Computed values

At the vdW-DF-cx level, NbNi (space group Pmma) (remark: doubtful: it includes the strain energy of another functional's geometry) shows a formation energy of -0.17 eV per atom. Experimentally, NbNi (phase not stated) has a formation enthalpy of -45.2 kJ/mol.

At the OFR2 level, VCuIn (space group P4/nmm) shows a density of states within about 0.4 eV of the Fermi level of 0.547 states/eV per atom.

At the PET-OMat-S (machine-learned potential) level, Hf3Au (space group P4/mmm) shows a volume of 20.9 Å³ per atom.

According to r2SCAN, orthorhombic IrV has a formation energy of -0.60 eV per atom.

According to HSE06@PBE, Pt3Rb2S4 (space group Fmmm) has a theoretical band gap of 2.39 eV.

According to r2SCAN, AgMoRu4Ti2 (space group P4/mmm) has a volume of 14.8 Å³ per atom.

According to PBEsol, C2CdN4Zn (space group P-3m1) (3 + 3 superlattice) has a bulk modulus of 108 GPa.

According to HSE06, Bi2HgNa2Sr2Zn (space group P-4m2) (2 + 2 superlattice) has a theoretical band gap of 0.52 eV.

At the r2SCAN level, SSeSn (space group I212121) (1 + 1 superlattice) (remark: doubtful: two programs disagree under PBEsol) shows a volume of 30.7 Å³ per atom.

At the LC-ωPBE level, BaCd2Sb4Sr (space group P4/nmm) (2 + 2 superlattice) shows a volume of 30.1 Å³ per atom.

At the HSE06 level, Br4MnRb2 (space group I4/mmm) (remark: not the ground state) shows a net magnetic moment of 0.71 μB per atom.

According to LDA, Al2Co2Ga2Mn (space group P4mm) (1 + 1 superlattice) (remark: doubtful: it includes the strain energy of another functional's geometry) has a formation energy of -0.36 eV per atom.

At the HSE06 level, AlAsCsH (space group P3m1) shows a volume of 24.8 Å³ per atom.

According to PET-OMat-S (machine-learned potential), CoCr4Rh (space group Pmma) (2 + 2 superlattice) has a bulk modulus of 228 GPa.

At the PET-OMat-S (machine-learned potential) level, CoGe4La2PdSi2 (space group P4mm) (1 + 1 superlattice) shows a bulk modulus of 95 GPa.

According to MS-B86bl, an isolated sheet of GeNi3Te2 (two layers, parallel, Te over Te) has a density of states within about 0.2 eV of the Fermi level of 0.514 states/eV per atom.

At the PBEsol level, Rh6CoNi (space group P4/mmm) (1 + 1 superlattice) shows a theoretical band gap of 0.00 eV.

According to r2SCAN, Fe3NiPd2Pt2 (space group I4mm) (1 + 1 superlattice) has a formation energy of -0.22 eV per atom.

At the PBEsol level, Bi2LuO8Y (space group C2) (1 + 1 superlattice) (remark: doubtful) shows a mean electronic relative permittivity of 6.804 and a long-wavelength refractive index (mean over directions) of 2.608.

At the PBEsol level, AgIn4Ni (space group P4/mbm) (2 + 2 superlattice) shows a theoretical band gap of 0.00 eV.

At the r2SCAN level, CrTi10V (space group P-62m) (1 + 1 superlattice) shows a formation energy of 0.09 eV per atom.

At the EAM (force field) level, AuNi2Pd2 (space group Pmmn) (2 + 2 superlattice) shows a volume of 13.9 Å³ per atom.

According to r2SCAN, Ir4In3Pb3 (space group P2/m) (1 + 1 superlattice) has a density of 13.93 g/cm³, a mean distance to the nearest neighbour of 2.758 Å, a lattice constant a of 5.555 Å, a lattice constant b of 4.616 Å, a lattice constant c of 8.069 Å and a β of the conventional cell of 90.03 °.

According to r2SCAN, an isolated sheet of PbSe2Sn (two layers, turned 180°, Pb over Se) has a density of states within about 0.2 eV of the Fermi level of 0.258 states/eV per atom.

According to optPBE-vdW, BaCaSi4 (space group P6/mmm) (1 + 1 superlattice) has a density of states within about 0.4 eV of the Fermi level of 0.521 states/eV per atom.

According to r²SCAN+rVV10, MnNiS2 (space group P-4m2) has a volume of 16.0 Å³ per atom.

At the PBEsol level, GaNiV6 (space group Pm-3) (1 + 1 superlattice) shows a net magnetic moment of 0.17 μB per atom.

According to HSE06, CuIrTi4 (space group P4/mmm) has a theoretical band gap of 0.00 eV.

At the vdW-DF3-opt1 level, As2MoNb (space group Imm2) (1 + 1 superlattice) shows a density of states within about 0.4 eV of the Fermi level of 0.461 states/eV per atom.

At the r²SCAN+D3(BJ) level, HfI2Cl (space group Ama2) (remark: doubtful: the cell's symmetry or starting geometry may have kept it from a lower structure) shows a density of states within about 0.4 eV of the Fermi level of 0.443 states/eV per atom.

At the optB88-vdW level, NiPtZn6 (space group P4/nmm) (2 + 2 superlattice) shows a density of states within about 0.4 eV of the Fermi level of 0.266 states/eV per atom.

According to HSE06, Fe4MnCoPt4Ni2 (space group P4mm) (2 + 2 superlattice) has a net magnetic moment of 1.82 μB per atom.